First-principles data

Task: estimate the OFR2 result for Nb4CrOsB4 (space group P4/m).
Answer: average volume per atom 11.5 A^3/atom

Task: estimate the HSE06+D3(BJ) result for Er1 I1 Se1 (space group No. 59) (-0.5% isotropic strain within the (001) plane) (remark: not the ground state).
Answer: maximum local spin moment 2.999 Bohr magnetons

Task: estimate the r²SCAN+SOC result for Al2 Hf1 Ti2 Zn2 (space group No. 8) (Cm-type order, 70% pairs of dissimilar atoms).
Answer: N(E) within ~0.4 eV of E_F 0.685 states/eV per atom

Task: estimate the SevenNet-l3i5 (machine-learned potential) result for Ti2Ir7 (space group Fmmm) (remark: without LO-TO splitting).
Answer: highest Γ-point phonon frequency 224 cm⁻¹

Task: estimate the PBEsol result for Ag1 F2 Li1 Sr2 Te2 (space group No. 115).
Answer: calculated band gap 1.91 eV

Task: estimate the PET-OMat-S (machine-learned potential) result for Fe1 Mn2 Ni8 Pt1 (space group No. 8) (-1.6% isotropic strain within the (100) plane).
Answer: average volume per atom 11.4 A^3/atom

Task: estimate the MACE-MPA-0 (machine-learned potential) result for Ce1 Co1 Ir1 Si2 (space group No. 22).
Answer: polycrystalline shear modulus in the Voigt-Reuss-Hill approximation 76.83 GPa, Young's modulus E in the Hill approximation 195.6 GPa, maximum zone-centre phonon frequency ω_max of the modelled cell 383.7 cm⁻¹, E − E(I-4m2 ordering) -12.05 meV atom⁻¹, Voigt-Reuss-Hill Poisson ratio ν_VRH 0.273 and longitudinal sound velocity v_l (polycrystalline) 5.179 km/s

Task: estimate the r2SCAN result for FeCuSn (space group Cmcm).
Answer: magnetic moment 0.00 Bohr magnetons per atom